crystal, space group, case, functional, result
Zn2PSe4, I-42m, -, r2SCAN+rVV10+SOC, mean density of states in a window of roughly ±0.2 eV centred on E_F 0.397 states/eV per atom
AlPt2, Fm-3m, -, r2SCAN, mean density of states in a window of roughly ±0.2 eV centred on E_F 0.309 states/eV per atom; mean magnitude of the group velocity on the Fermi surface 10.04 10⁵ m/s; modulus of rigidity (Hill average) 60.08 GPa; polycrystalline Young's modulus (Hill) 163.0 GPa; elastic stiffness c11 297.3 GPa; elastic stiffness c12 136.4 GPa
ZnW3, Pm-3n, at the lattice parameters of Nb3Zn, HSE06, mean density of states in a window of roughly ±0.2 eV centred on E_F 0.293 states/eV per atom
Cu2CaSiAs, I4mm, at the lattice parameters of CaPd2SiAs, PBEsol, mean density of states in a window of roughly ±0.2 eV centred on E_F 0.238 states/eV per atom; direction-averaged ω_p 4.530 eV; ab-plane unscreened plasma frequency 4.674 eV; Drude ħω_p (c-axis component) 4.227 eV; ρ × λ (directional average) 18.54 10⁻¹⁶ Ω m²; basal-plane ρλ 18.07 10⁻¹⁶ Ω m²
AlPtMoW, F-43m, at the lattice parameters of WMoNiAl, PBEsol, mean density of states in a window of roughly ±0.2 eV centred on E_F 0.726 states/eV per atom; mean magnitude of the group velocity on the Fermi surface 3.411 10⁵ m/s
PtPdW, Cmcm, +1.2% (100) biaxial strain, HSEsol, mean density of states in a window of roughly ±0.2 eV centred on E_F 0.472 states/eV per atom; energy difference ΔE with respect to the unstrained lattice 8.187 meV/atom; mean in-plane stress σ_∥ (positive = tensile) 7.404 GPa
Mo3V, P4/mmm, -, BLYP, mean density of states in a window of roughly ±0.2 eV centred on E_F 0.566 states/eV per atom; mean magnitude of the group velocity on the Fermi surface 6.280 10⁵ m/s
BaSb2O6 (barium antimonate), P4/mmm, +1% (001) biaxial strain, MS1, mean density of states in a window of roughly ±0.2 eV centred on E_F 0.243 states/eV per atom; energy difference ΔE with respect to the unstrained lattice 2.495 meV/atom; mean in-plane stress σ_∥ (positive = tensile) 3.038 GPa
NbTi3CN3, P4mm, -, vdW-DF2, mean density of states in a window of roughly ±0.2 eV centred on E_F 0.480 states/eV per atom
InGaAg2Sr, Imm2, -, BEEF-vdW, mean density of states in a window of roughly ±0.2 eV centred on E_F 0.486 states/eV per atom
W2MoPt, Pmmm, -, r2SCAN, mean density of states in a window of roughly ±0.2 eV centred on E_F 0.748 states/eV per atom; mean magnitude of the group velocity on the Fermi surface 4.453 10⁵ m/s; direction-averaged ω_p 6.031 eV; ρ × λ (directional average) 8.214 10⁻¹⁶ Ω m²
NiV3Ti2, R-3m, -, HSE06, mean density of states in a window of roughly ±0.2 eV centred on E_F 0.629 states/eV per atom